Calculated properties

Compound  Symmetry  Case  Method  Remark  Result
reaction RhF6* → RhF5* + F* on Si-terminated MnP-type RhSi(011) (axes b < a < c) precovered with 10.1 F per nm²  -  slab area 1.58 × 10⁻¹⁴ cm² per cell  optB88-vdW//rev-vdW-DF2  the same calculation in rev-vdW-DF2 missed its lab check on clean surfaces' barriers; the surface itself rearranges; it may split as it lands; the layer has a lower arrangement that the search missed; the saddle has no imaginary mode on a rigid slab; a structure isn't fully relaxed; the layer rearranges into a higher form than its reference, and a lower one may exist; may include a further rebuilding of the surface  activation barrier relative to the adsorbed reactant 0.39 eV
theta-Al₂O₃  -  V(O), O sublattice position coordinated by 3 Al atoms, mean separation 1.79 Å, total spin magnetization 0 μB (charge state 0), 1 μB (charge state -1)  DD-r2SCAN  such values missed their lab check  emission FWHM at 0 K for hole capture in charge state -1 0.73 eV
the reaction H2O* + F* → HF* + OH* on Ru(0001) precovered with 11.8 F per nm²  -  1.02 nm² cell  harmonic transition-state theory on RPBE//rev-vdW-DF2  -  log10(kf/s⁻¹) at 200 °C, per site at unit coverages 0.9; log10(kf/s⁻¹) at 300 °C, per site at unit coverages 3.0; log10(kf/s⁻¹) at 400 °C, per site at unit coverages 4.5
gas-phase protolysis NiCp2 + HBr → NiCpBr + CpH  -  -  transition-state theory with Eckart tunneling on ωB97M-V//ωB97X-D3(BJ)  this method missed its lab check on rates; part of the path wasn't followed, so the barrier may be higher  base-10 logarithm of the high-pressure-limit probability of reaction per collision at 100 °C -12.6; base-10 logarithm of the high-pressure-limit probability of reaction per collision at 200 °C -10.7; base-10 logarithm of the high-pressure-limit probability of reaction per collision at 300 °C -9.4; base-10 logarithm of the high-pressure-limit probability of reaction per collision at 400 °C -8.5
aqueous cleavage of the Sn-O bond of Sn(CH3)(OH)2-OSn(OH)2CH3 (a cluster model of a tin-oxo resist) by acetic acid  -  3 additional explicit waters, etchant concentration 1 mol/L, via initial coordination of the entering group to the metal  r2SCAN-D4/SMD//B3LYP-D4  this method missed its lab check; rough, as its top isn't a saddle; the metal has fewer neighbors than in many solids, so may react far more easily than its film; the metal may hold too few waters; ωB97M-V's barriers on metals are below measured ones; forms with a further bridge, which can be much lower, were left out  maximum Gibbs energy rise from the reactants or any minimum to a later transition state at 25 °C 37.5 kJ mol⁻¹; log10 of the pseudo-first-order Eyring rate constant per bond in s⁻¹ at 25 °C and 1 mol/L etchant 6.2
m-ZrO₂  -  Mn(Zr), total spin moment of 4 μB in the -1 charge state and 5 μB in the -2 charge state  DD-r2SCAN + one-dimensional multiphonon theory with HSE06 coupling  from an extrapolated curve; such values missed their lab check badly, and real capture can be far faster  electron trapping cross-section at 300 K, direct multiphonon mechanism, trap charge -1 before capture 1.1e-20 cm²
interfacial Ni in the Ru(0001)/Ti(0001) coincidence cell  -  1 solute per 1.01 nm², 16:13 surface unit cell match, twist angle 13.9°, Ti strain 2.2% and 2.2%  RPBE  the same calculation in r2SCAN missed its lab check; an idealized interface, with no sites tried inside the Ti; the conductor would break within itself first  solute-induced change in the work of separation per solute atom in the Rice-Wang model, solute on the Ru side after fracture (negative = embrittling) 0.10 eV
bare Cu(111)  -  surface Cu atom (bonded to 9 Cu, and to Cl of the adsorbate; level with the adsorbate-free surface's top heavy atom; one of 4 alike) beside intact adsorbed WCl5, coverage 1.14 per nm²  RPBE ΔSCF on r2SCAN+rVV10 geometries  its lab check passed, but had no case like this; may be in another magnetic state  BE(Cu 2p3/2) relative to the Fermi edge with single-line experimental calibration 932.22 eV; ΔBE(Cu 2p3/2) vs. the substrate peak -0.59 eV
amorphous multicomponent oxide with In, Ga and Zn cations in a mole ratio of 1:4:1  -  O atom (bonded to 3 Ga; 2.77 Å from the defect) at an O vacancy (charge 0; the missing O was bonded to 1 In and 3 Ga; nearest metals Ga at 1.5 Å, Ga at 2.0 Å, Ga at 2.4 Å, In at 2.5 Å and Ga at 3.2 Å)  HSE06 on r2SCAN geometries  such values missed their lab check; a learned potential made the glass  C_Q(¹⁷O) 5.40 MHz
Mo(110)-(2×1) with 0.5 ML of O in threefold hollow sites  -  N atom (in C8H21N2Si; bonded to 2 C and Si; one of 2 alike) of reacted SiH2(NEt2)2 (split into C8H21N2Si (on O) and H (on Mo)), 0.55 nm⁻² coverage  RPBE ΔSCF on r2SCAN+rVV10 geometries  not checked against measurements; other products may be lower  core-level N 1s binding-energy shift (relative to N bonded to 2 C and Si in gaseous SiH2(NEt2)2, after adding the adsorbate-free surface's work function) -0.40 eV
anatase TiO2 (I41/amd) with Cl on 1.56% of the O sites (9.1×10²⁰ cm⁻³)  -  periodic array of neutral dopants, at the undoped r2SCAN lattice, site symmetry m, no spin-orbit coupling  TASK on r2SCAN geometries  not checked against measurements; another form is close in energy, and other methods may prefer it  rigid-band EF − E_CBM of the pure host at equal electron concentration 0.302 eV; Fermi-level density of states N(EF) for the same number of electrons in rigid host bands 5.5e+21 per eV per cm³
AlN in the flat-layer P6_3/mmc-type hexagonal structure (planarity imposed), with Zn on 8.33% and Zr on 8.33% of cation sites  -  epitaxially strained to the (0001) plane of the wurtzite phase at +2% biaxial strain, single Al₄₀Zn₄Zr₄N₄₈ SQS  LDA  not checked against measurements  ΔE relative to the wurtzite film 199.0 meV per formula unit
dissociation of adsorbed SiH₂Cl₂ into adsorbed SiHCl₂ and adsorbed H on the Si-terminated (011) surface of IrSi (b < a < c setting) precovered with 7.6 Si per nm²  -  slab area 1.57 × 10⁻¹⁴ cm² per cell  rev-vdW-DF2  this method missed its lab check on clean surfaces' barriers  activation barrier relative to the adsorbed reactant 0.16 eV; transition-state energy relative to the gas-phase reactant -0.27 eV; ΔΔE_TS (covered − clean, each vs. gas phase) 0.13 eV
an O vacancy near the interface of nitrided SiO2 on Si0.75Ge0.25(110) strained to Si  -  0.6 Å into the amorphous SiO2 from interface 1, at a site bonded to 2 Si  TASK  one site in one model; shallow levels aren't counted  charge state stable throughout the band gap of Si₀.₇₅Ge₀.₂₅ 0.00 e
cubic rocksalt (B1) AlN with beryllium and tin substituting 12.5% and 12.5% of the cations, respectively  -  relaxed lattice parameters and positions (zero stress), one Al₃₆Be₆Sn₆N₄₈ SQS, no configurational averaging  PBEsol  the same calculation in r2SCAN+rVV10 missed its lab check  energy referenced to the wurtzite polymorph 310.4 meV per formula unit
HfZrO₄  P2₁  Pd(Hf), ordered phase of the alloy  HSE06  -  d_min(Pd–O), q = -1 2.02 angstrom; Pd dopant offset from the lattice site at q = -1 0.29 angstrom; d_min(Pd–O), q = -2 2.01 angstrom; Pd dopant offset from the lattice site at q = -2 0.30 angstrom; d_min(Pd–O), q = -3 2.12 angstrom; Pd dopant offset from the lattice site at q = -3 0.42 angstrom